r2SCAN+rVV10 run on NiTiO₃(0001) on top of RbNdSe₂(0001) finished: separation work = 0.713 J/m^2, shortest distance across the interface = 2.49 Å, potential step due to the interface dipole = 1.87 eV